First-principles data

BaIrRhO6 in P312, neutral Rh interstitial, 27-atom cell
functional: vdW-DF3-opt1
remark: doubtful: the average over energy may be far from the value at the Fermi level itself, and can even change the other way
density of states within about 0.4 eV of the Fermi level: 0.580 states/eV per atom

Ti<sub>2</sub>ZnN MAX phase
functional: r2SCAN+SOC
density of states within about 0.4 eV of the Fermi level: 0.495 states/eV per atom

C15 NbCr2 in Fd-3m, V substituting for Nb, 1 in 8
functional: PBEsol
density of states within about 0.4 eV of the Fermi level: 1.145 states/eV per atom

PdPt<sub>2</sub>NiGe<sub>2</sub> in P3m1, Cu on the Pt site (next to 4 Ge, 3 Pd and 3 Pt), 1 in every 12 substituted
functional: PBEsol
density of states within about 0.4 eV of the Fermi level: 0.369 states/eV per atom